Computed values

Mo<sub>3</sub>B<sub>4</sub> in Immm
functional: vdW-DF
average DOS within approximately ±0.2 eV of the Fermi level: 0.470 states/eV per atom

CaYPdAg in F-43m
functional: TPSS
average DOS within approximately ±0.2 eV of the Fermi level: 0.642 states/eV per atom
⟨v<sub>F</sub>⟩: 6.243 10⁵ m/s

RuIrNiAl<sub>3</sub> in P4mm
functional: r²SCAN+rVV10
average DOS within approximately ±0.2 eV of the Fermi level: 0.249 states/eV per atom
directionally averaged bare plasma frequency: 4.679 eV
in-plane Drude plasma frequency: 4.974 eV
Drude plasma energy ħω_p along the c axis: 4.023 eV
direction-averaged resistivity scaling figure of merit (ρ<sub>0λ</sub>): 15.41 10⁻¹⁶ Ω m²
(ρλ)_ab: 12.68 10⁻¹⁶ Ω m²

CaFe<sub>2</sub>Al<sub>3</sub> in P4/mmm
functional: r²SCAN+rVV10
average DOS within approximately ±0.2 eV of the Fermi level: 0.519 states/eV per atom
spin polarization ratio near the Fermi energy: -32.46 %
highest spin magnetic moment among all atomic sites: 2.377 μ_B

Mo<sub>3</sub>Bi in Pm-3n
functional: r²SCAN+rVV10
remark: doubtful
average DOS within approximately ±0.2 eV of the Fermi level: 0.740 states/eV per atom

ZrPdGa in P-6m2
functional: r²SCAN+SOC
remark: doubtful
average DOS within approximately ±0.2 eV of the Fermi level: 0.656 states/eV per atom

niobium tetrafluoride (NbF<sub>4</sub>) in I4/mmm, ε_[100] = -1%, uniaxial
functional: r²SCAN+rVV10+SOC
average DOS within approximately ±0.2 eV of the Fermi level: 0.474 states/eV per atom
total energy per atom referenced to zero strain: 1.393 meV/atom
uniaxial stress σ (positive in tension): -3.299 GPa

WMoO<sub>4</sub> in Imm2
functional: GGA-PBEsol
average DOS within approximately ±0.2 eV of the Fermi level: 0.466 states/eV per atom

Sc<sub>3</sub>Pt<sub>2</sub>Zn in P4/mmm
functional: vdW-DF-C09
remark: doubtful
average DOS within approximately ±0.2 eV of the Fermi level: 0.548 states/eV per atom

Mg<sub>3</sub>Sc<sub>4</sub>Cu in P4/mmm
functional: GGA-PBEsol
average DOS within approximately ±0.2 eV of the Fermi level: 1.102 states/eV per atom

SrCu<sub>3</sub>Zn<sub>2</sub> in P6/mmm
functional: PBEsol+SOC
average DOS within approximately ±0.2 eV of the Fermi level: 0.347 states/eV per atom

Ir<sub>2</sub>Au<sub>5</sub> in C2/m
functional: HISS
average DOS within approximately ±0.2 eV of the Fermi level: 0.383 states/eV per atom

SrCr<sub>2</sub>C<sub>2</sub> in I4/mmm, +0.5% (001) biaxial strain
functional: GGA-PBEsol
average DOS within approximately ±0.2 eV of the Fermi level: 0.879 states/eV per atom
highest spin magnetic moment among all atomic sites: 0.000 μ_B
total energy per atom referenced to zero strain: 0.454 meV/atom
mean in-plane stress σ<sub>∥</sub> (positive = tensile): 1.311 GPa

Al<sub>5</sub>N<sub>3</sub>PAs in Imm2
functional: GGA-PBEsol
average DOS within approximately ±0.2 eV of the Fermi level: 0.049 states/eV per atom
G<sub>VRH</sub>: 60.17 GPa
VRH Young's modulus: 156.9 GPa
VRH Poisson's ratio: 0.304
Vickers hardness (empirical model): 9.086 GPa
longitudinal wave speed c<sub>L</sub> in a polycrystal: 7.997 km/s

Ge3Sn6C in R3m, at 6 GPa
functional: GGA-PBEsol
average DOS within approximately ±0.2 eV of the Fermi level: 0.154 states/eV per atom

AuCu in Pmmn
functional: r²SCAN+SOC
remark: doubtful: it relaxed to a cell whose proportions differ from the given one's by over 8%
average DOS within approximately ±0.2 eV of the Fermi level: 0.258 states/eV per atom
⟨v<sub>F</sub>⟩: 10.04 10⁵ m/s